{"formula": "Pt2ZnIn2", "sg": "P-3m1", "case": "at 8 GPa", "xc": "HSE06 hybrid DFT", "elastic constant C33 [GPa]": 310.9, "elastic constant C44 [GPa]": 70.64, "polycrystalline Poisson's ratio ν (Hill average)": 0.344, "aggregate compressional wave velocity VP [km s⁻¹]": 4.400, "polycrystalline transverse sound velocity [km s⁻¹]": 2.145, "elastic Debye temperature θD [K]": 275.5}
{"formula": "rhombohedral ordered Ga₀.₅Al₀.₅As₀.₇₅Sb₀.₂₅", "sg": "R3m", "case": "keeping the Ga₂Al₂P₃Sb lattice", "xc": "DFT (PBEsol)", "elastic constant C33 [GPa]": 164.2, "elastic constant C44 [GPa]": 30.87, "polycrystalline Poisson's ratio ν (Hill average)": 0.324, "aggregate compressional wave velocity VP [km s⁻¹]": 5.316, "polycrystalline transverse sound velocity [km s⁻¹]": 2.710, "elastic Debye temperature θD [K]": 321.2}
{"formula": "tetragonal ScPt₅Sb", "sg": "P4/mmm", "xc": "DFT (PBEsol)", "elastic constant C33 [GPa]": 263.4, "elastic constant C44 [GPa]": 90.17, "polycrystalline Poisson's ratio ν (Hill average)": 0.329, "aggregate compressional wave velocity VP [km s⁻¹]": 4.356, "polycrystalline transverse sound velocity [km s⁻¹]": 2.200, "elastic Debye temperature θD [K]": 285.7}
{"formula": "BaTa4S6", "sg": "P4/mmm", "xc": "DFT (PBEsol)", "elastic constant C33 [GPa]": 161.3, "elastic constant C44 [GPa]": 59.60, "polycrystalline Poisson's ratio ν (Hill average)": 0.246, "aggregate compressional wave velocity VP [km s⁻¹]": 5.024, "polycrystalline transverse sound velocity [km s⁻¹]": 2.917, "elastic Debye temperature θD [K]": 359.8}
{"formula": "trigonal Ti₅Mo", "sg": "P3̄m1", "case": "keeping the V₅Mo lattice", "xc": "DFT (PBEsol)", "elastic constant C33 [GPa]": 287.5, "elastic constant C44 [GPa]": 39.09, "polycrystalline Poisson's ratio ν (Hill average)": 0.458, "aggregate compressional wave velocity VP [km s⁻¹]": 6.219, "polycrystalline transverse sound velocity [km s⁻¹]": 1.732, "elastic Debye temperature θD [K]": 248.2}
{"formula": "Sr3Al3Si2VO14", "sg": "P321", "xc": "DFT (PBEsol)", "elastic constant C33 [GPa]": 213.0, "elastic constant C44 [GPa]": 60.92, "polycrystalline Poisson's ratio ν (Hill average)": 0.296, "aggregate compressional wave velocity VP [km s⁻¹]": 6.658, "polycrystalline transverse sound velocity [km s⁻¹]": 3.587, "elastic Debye temperature θD [K]": 516.9}
{"formula": "InAlB2N4", "sg": "I-42m", "xc": "HSE06 hybrid DFT", "elastic constant C33 [GPa]": 481.2, "elastic constant C44 [GPa]": 168.2, "polycrystalline Poisson's ratio ν (Hill average)": 0.249, "theoretical Vickers hardness (Hv, empirical model) [GPa]": 22.96, "aggregate compressional wave velocity VP [km s⁻¹]": 9.449, "polycrystalline transverse sound velocity [km s⁻¹]": 5.460}
{"formula": "rhombohedral MgPb₃S₄", "sg": "R3̄m", "xc": "r2SCAN meta-GGA", "elastic constant C33 [GPa]": 102.2, "elastic constant C44 [GPa]": 44.32, "polycrystalline Poisson's ratio ν (Hill average)": 0.285, "aggregate compressional wave velocity VP [km s⁻¹]": 3.971, "polycrystalline transverse sound velocity [km s⁻¹]": 2.178, "elastic Debye temperature θD [K]": 249.4}
{"formula": "Rb2MgH4", "sg": "I4/mmm", "xc": "HSE06 hybrid DFT", "elastic constant C33 [GPa]": 31.82, "elastic constant C44 [GPa]": 11.20, "polycrystalline Poisson's ratio ν (Hill average)": 0.198, "aggregate compressional wave velocity VP [km s⁻¹]": 3.833, "polycrystalline transverse sound velocity [km s⁻¹]": 2.352, "elastic Debye temperature θD [K]": 297.7}
{"formula": "rhombohedral Sc₄AuAg₂Al", "sg": "R3̄m", "xc": "HSE06 hybrid DFT", "elastic constant C33 [GPa]": 178.0, "elastic constant C44 [GPa]": 37.66, "polycrystalline Poisson's ratio ν (Hill average)": 0.303, "aggregate compressional wave velocity VP [km s⁻¹]": 4.749, "polycrystalline transverse sound velocity [km s⁻¹]": 2.523, "elastic Debye temperature θD [K]": 309.8}
{"formula": "In5Ga2N7", "sg": "R3m", "xc": "r2SCAN meta-GGA", "elastic constant C33 [GPa]": 298.3, "elastic constant C44 [GPa]": 52.36, "polycrystalline Poisson's ratio ν (Hill average)": 0.317, "theoretical Vickers hardness (Hv, empirical model) [GPa]": 9.427, "aggregate compressional wave velocity VP [km s⁻¹]": 5.906, "polycrystalline transverse sound velocity [km s⁻¹]": 3.054}
{"formula": "Ca4Rh2Au2CN", "sg": "I4/mmm", "case": "on the lattice of Sr4Rh2Au2CN", "xc": "DFT (PBEsol)", "elastic constant C33 [GPa]": 279.3, "elastic constant C44 [GPa]": 15.63, "polycrystalline Poisson's ratio ν (Hill average)": 0.243, "aggregate compressional wave velocity VP [km s⁻¹]": 3.777, "polycrystalline transverse sound velocity [km s⁻¹]": 2.201, "elastic Debye temperature θD [K]": 260.8}
{"formula": "trigonal BeSe", "sg": "P3̄m1", "xc": "DFT-LDA", "elastic constant C33 [GPa]": 33.88, "elastic constant C44 [GPa]": 5.55, "polycrystalline Poisson's ratio ν (Hill average)": 0.259}
{"formula": "2H-NbS₂", "case": "starting from the 2H polytype with trigonal prismatic coordination", "xc": "HSE06+D3(BJ)", "elastic constant C33 [GPa]": 77.36, "elastic constant C44 [GPa]": 10.07, "ΔE (vs. P63/mmc phase) [meV/atom]": 0.09, "polycrystalline Poisson's ratio ν (Hill average)": 0.297}
{"formula": "Zr4B2SbS", "sg": "P-6m2", "xc": "DFT (PBEsol)", "elastic constant C33 [GPa]": 263.8, "elastic constant C44 [GPa]": 114.6, "polycrystalline Poisson's ratio ν (Hill average)": 0.224, "aggregate compressional wave velocity VP [km s⁻¹]": 6.404, "polycrystalline transverse sound velocity [km s⁻¹]": 3.818, "elastic Debye temperature θD [K]": 487.3}
{"formula": "tetragonal MgZrZn", "sg": "P4/nmm", "xc": "r2SCAN meta-GGA", "elastic constant C33 [GPa]": 96.75, "elastic constant C44 [GPa]": 63.96, "polycrystalline Poisson's ratio ν (Hill average)": 0.233, "aggregate compressional wave velocity VP [km s⁻¹]": 5.057, "polycrystalline transverse sound velocity [km s⁻¹]": 2.984, "elastic Debye temperature θD [K]": 365.7}
{"formula": "tetragonal ordered Mg₀.₂₅Cd₀.₂₅Zn₀.₅Se", "sg": "I4̄2m", "xc": "r2SCAN meta-GGA", "elastic constant C33 [GPa]": 78.98, "elastic constant C44 [GPa]": 29.63, "polycrystalline Poisson's ratio ν (Hill average)": 0.331, "aggregate compressional wave velocity VP [km s⁻¹]": 4.226, "polycrystalline transverse sound velocity [km s⁻¹]": 2.123, "elastic Debye temperature θD [K]": 242.6}
{"formula": "RbAlPH", "sg": "P63mc", "xc": "r2SCAN meta-GGA", "elastic constant C33 [GPa]": 60.53, "elastic constant C44 [GPa]": 26.23, "polycrystalline Poisson's ratio ν (Hill average)": 0.232, "aggregate compressional wave velocity VP [km s⁻¹]": 5.347, "polycrystalline transverse sound velocity [km s⁻¹]": 3.157, "elastic Debye temperature θD [K]": 373.2}
{"formula": "Ti3Mo5", "sg": "P4/mmm", "case": "on the lattice of Ti3Co5", "xc": "r2SCAN meta-GGA", "elastic constant C33 [GPa]": 644.3, "elastic constant C44 [GPa]": 58.88, "polycrystalline Poisson's ratio ν (Hill average)": 0.390, "aggregate compressional wave velocity VP [km s⁻¹]": 7.286, "polycrystalline transverse sound velocity [km s⁻¹]": 3.099, "elastic Debye temperature θD [K]": 446.0}
{"formula": "tetragonal Sc₄RuNi", "sg": "I422", "case": "under 4 GPa", "xc": "HSE06 hybrid DFT", "elastic constant C33 [GPa]": 200.4, "elastic constant C44 [GPa]": 8.47, "polycrystalline Poisson's ratio ν (Hill average)": 0.410, "aggregate compressional wave velocity VP [km s⁻¹]": 5.238, "polycrystalline transverse sound velocity [km s⁻¹]": 2.048, "elastic Debye temperature θD [K]": 260.5}
{"formula": "TaPt3S3Se5", "sg": "P3m1", "xc": "r2SCAN+D3(BJ)", "elastic constant C33 [GPa]": 29.53, "elastic constant C44 [GPa]": 17.12, "polycrystalline Poisson's ratio ν (Hill average)": 0.239}
{"formula": "Sc4Ag2HgAl", "sg": "R-3m", "xc": "DFT (PBEsol)", "elastic constant C33 [GPa]": 164.3, "elastic constant C44 [GPa]": 29.90, "polycrystalline Poisson's ratio ν (Hill average)": 0.339, "aggregate compressional wave velocity VP [km s⁻¹]": 4.485, "polycrystalline transverse sound velocity [km s⁻¹]": 2.213, "elastic Debye temperature θD [K]": 273.7}
{"formula": "rhombohedral CdSiCl₆", "sg": "R3̄", "xc": "DFT (PBEsol)", "elastic constant C33 [GPa]": 74.04, "elastic constant C44 [GPa]": 19.78, "polycrystalline Poisson's ratio ν (Hill average)": 0.268, "aggregate compressional wave velocity VP [km s⁻¹]": 4.064, "polycrystalline transverse sound velocity [km s⁻¹]": 2.289, "elastic Debye temperature θD [K]": 271.8}
{"formula": "tetragonal Pb₃Ge₂Sn", "sg": "I4̄m2", "xc": "r2SCAN meta-GGA", "elastic constant C33 [GPa]": 54.69, "elastic constant C44 [GPa]": 21.69, "aggregate compressional wave velocity VP [km s⁻¹]": 2.937}
{"formula": "tetragonal Ti₅Ru₄Al", "sg": "P4/mmm", "xc": "r2SCAN meta-GGA", "elastic constant C33 [GPa]": 264.3, "elastic constant C44 [GPa]": 98.65, "polycrystalline Poisson's ratio ν (Hill average)": 0.282, "aggregate compressional wave velocity VP [km s⁻¹]": 6.609, "polycrystalline transverse sound velocity [km s⁻¹]": 3.642, "elastic Debye temperature θD [K]": 493.3}
{"formula": "tetragonal ScPt₅As", "sg": "P4/mmm", "xc": "DFT (PBEsol)", "elastic constant C33 [GPa]": 298.7, "elastic constant C44 [GPa]": 83.71, "polycrystalline Poisson's ratio ν (Hill average)": 0.331, "aggregate compressional wave velocity VP [km s⁻¹]": 4.462, "polycrystalline transverse sound velocity [km s⁻¹]": 2.242, "elastic Debye temperature θD [K]": 297.5}
{"formula": "CoWAs2", "sg": "P63/mmc", "xc": "HSE12s", "elastic constant C33 [GPa]": 276.6, "elastic constant C44 [GPa]": 165.4, "polycrystalline Poisson's ratio ν (Hill average)": 0.255, "aggregate compressional wave velocity VP [km s⁻¹]": 5.469, "polycrystalline transverse sound velocity [km s⁻¹]": 3.135, "elastic Debye temperature θD [K]": 424.1}
{"formula": "PbSi3", "sg": "P-4m2", "xc": "DFT (PBEsol)", "elastic constant C33 [GPa]": 105.2, "elastic constant C44 [GPa]": 46.30, "polycrystalline Poisson's ratio ν (Hill average)": 0.265, "aggregate compressional wave velocity VP [km s⁻¹]": 4.840, "polycrystalline transverse sound velocity [km s⁻¹]": 2.735, "elastic Debye temperature θD [K]": 313.4}
{"formula": "trigonal SrPb₂N₂", "sg": "P3̄m1", "xc": "DFT (PBEsol)", "elastic constant C33 [GPa]": 47.31, "elastic constant C44 [GPa]": 18.77, "polycrystalline Poisson's ratio ν (Hill average)": 0.239, "aggregate compressional wave velocity VP [km s⁻¹]": 3.118, "polycrystalline transverse sound velocity [km s⁻¹]": 1.827, "elastic Debye temperature θD [K]": 221.7}
{"formula": "wurtzite SiGe", "sg": "P63mc", "xc": "DFT (PBEsol)", "elastic constant C33 [GPa]": 189.7, "elastic constant C44 [GPa]": 44.26, "polycrystalline Poisson's ratio ν (Hill average)": 0.221, "theoretical Vickers hardness (Hv, empirical model) [GPa]": 8.460, "aggregate compressional wave velocity VP [km s⁻¹]": 6.333, "polycrystalline transverse sound velocity [km s⁻¹]": 3.788}
{"formula": "rhombohedral AsInS₂", "sg": "R3m", "xc": "DFT (PBEsol)", "elastic constant C33 [GPa]": 42.12, "elastic constant C44 [GPa]": 14.46, "polycrystalline Poisson's ratio ν (Hill average)": 0.265, "aggregate compressional wave velocity VP [km s⁻¹]": 3.563, "polycrystalline transverse sound velocity [km s⁻¹]": 2.015, "elastic Debye temperature θD [K]": 239.1}
{"formula": "Ni3N", "sg": "P6322", "xc": "DFT (PBEsol)", "elastic constant C33 [GPa]": 318.7, "elastic constant C44 [GPa]": 101.6, "polycrystalline Poisson's ratio ν (Hill average)": 0.338, "aggregate compressional wave velocity VP [km s⁻¹]": 6.414, "polycrystalline transverse sound velocity [km s⁻¹]": 3.171, "elastic Debye temperature θD [K]": 500.6}